Calculated properties

underdense amorphous InGaZnO$_4$ of density 5.24 g/cm³, Zn atom (with a share of the trapped electrons; neighbours O at 1.95 and 2.27 Å; H at 1.75 Å; nearest metal Ga at 2.32 Å; 1.75 Å from the defect) at an O vacancy holding one H (charge -1; as H on metal; the missing O was bonded to 1 In and 2 Zn; nearest metals Zn at 1.9 Å, In at 2.4 Å, Zn at 2.8 Å, Ga at 3.2 Å and Ga at 3.4 Å) by HSE06 ΔSCF on r2SCAN geometries (remark: not checked against measurements; a learned potential made the glass; metals trap two of the electrons, and in HSE06 such forms are almost never as stable as charge +1; without the cell's charged background, about 0.2 eV higher per unit of positive charge) → core-level Zn 2p binding-energy shift (relative to its element's mean in the defect-free film) 0.26 eV